the aqueous cleavage of the Si-N bond of Si(NH2)2F-NHSiH3 (a cluster model of silicon nitride) by H2O2 (keeping its O-O bond) (3 further explicit waters, etchant at 1 mol/L, associative path) was studied in ωB97M-V/C-PCM//B3LYP-D4 (remark: this method missed its lab check), where its free energy of the product complex with respect to the isolated reactants at 25 °C equals -29.6 kJ mol⁻¹.
F⁻ attack on a Si(NH2)3-NHSi(CH3)3 cluster representing SiCN with Si–N bond rupture in aqueous medium (3 further explicit waters, etchant at 1 mol/L, associative path) was studied in LC-ωPBE-D3(BJ)/SMD//B3LYP-D4 (remark: this method missed its lab check), where its free energy of the product complex with respect to the isolated reactants at 25 °C equals 23.4 kJ mol⁻¹.
H3PO4-mediated Si–N bond cleavage in the Si(NHSiH3)(NH2)2-NHSiH3 cluster model of SiN_x in water (3 further explicit waters, etchant at 1 mol/L, associative path) was studied in ωB97M-V/C-PCM//B3LYP-D4 (remark: this method missed its lab check), where its free energy of the product complex with respect to the isolated reactants at 25 °C equals -42.5 kJ mol⁻¹.
the aqueous cleavage of the Ge-O bond of Ge(OH)2F-OGe(OH)3 (a cluster model of GeO2) by H3PO4 (3 further explicit waters, etchant at 1 mol/L, associative path) was studied in PBE0-D3(BJ)/SMD//B3LYP-D4 (remark: this method missed its lab check), where its free energy of the product complex with respect to the isolated reactants at 25 °C equals 10.5 kJ mol⁻¹.
HF-induced Si–Si bond scission in the silicon model cluster Si(OH)3–SiH2OH in the aqueous phase (3 further explicit waters, etchant at 1 mol/L, associative path) was studied in PBE0-D3(BJ)/SMD//B3LYP-D4 (remark: this method missed its lab check), where its free energy of the product complex with respect to the isolated reactants at 25 °C equals -116.6 kJ mol⁻¹.
the aqueous cleavage of the Si-Ge bond of SiH(OH)2-GeH3 (a cluster model of SiGe) by HF2⁻ (3 further explicit waters, etchant at 1 mol/L, associative path) was studied in ωB97M-V/C-PCM//B3LYP-D4 (remark: this method missed its lab check), where its free energy of the product complex with respect to the isolated reactants at 25 °C equals -94.2 kJ mol⁻¹.
Within LC-ωPBE-D3(BJ)/SMD//B3LYP-D4, the reaction of the HF2⁻ anion with GeCl(OH)2–OGeH3 (model compound for GeO2) that cleaves the Ge–O linkage in water (3 further explicit waters, etchant at 1 mol/L, associative path) (remark: this method missed its lab check) is found to have a free energy of the product complex with respect to the isolated reactants at 25 °C of 1.7 kJ mol⁻¹.
Within ωB97M-V/SMD//B3LYP-D4, the cleavage of the Si–Sn bond by HF in water for the Si(OH)3-SnH3 cluster model of SiGeSn (3 further explicit waters, etchant at 1 mol/L, associative path) (remark: this method missed its lab check) is found to have a free energy of the product complex with respect to the isolated reactants at 25 °C of -97.0 kJ mol⁻¹.
Within LC-ωPBE-D3(BJ)/SMD//B3LYP-D4, aqueous-phase HF2⁻-induced Zn–O cleavage of Zn(OH)(H2O)2–OIn(OH)2(H2O) (a cluster representing an oxide of In, Ga, Zn or Sn, such as IGZO or ITO) (3 further explicit waters, etchant at 1 mol/L, a path on which the metal first binds the new group) (remark: this method missed its lab check; includes the metal's uptake of water; the metal may hold too few waters; forms with a further bridge, which can be much lower, were left out) is found to have a free energy of the product complex with respect to the isolated reactants at 25 °C of 1.4 kJ mol⁻¹.
H2F3⁻ attack on Si(OSiH3)3–H (molecular model of native silicon oxide) in water with rupture of the Si–H bond (3 further explicit waters, etchant at 1 mol/L, associative path) was studied in ωB97M-V/C-PCM//B3LYP-D4 (remark: this method missed its lab check), where its free energy of the product complex with respect to the isolated reactants at 25 °C equals -75.6 kJ mol⁻¹.
the aqueous cleavage of the Si-N bond of Si(NH2)2F-NHSiH3 (a cluster model of silicon nitride) by acetic acid (3 further explicit waters, etchant at 1 mol/L, associative path) was studied in ωB97M-V/SMD//B3LYP-D4 (remark: this method missed its lab check), where its free energy of the product complex with respect to the isolated reactants at 25 °C equals -40.2 kJ mol⁻¹.
Within PBE0-D3(BJ)/SMD//B3LYP-D4, the reaction of the HF2⁻ anion with Si(OH)F2–OSi(OH)3 (model compound for SiO2) that cleaves the Si–O linkage in water (3 further explicit waters, etchant at 1 mol/L, associative path) (remark: this method missed its lab check) is found to have a free energy of the product complex with respect to the isolated reactants at 25 °C of -21.4 kJ mol⁻¹.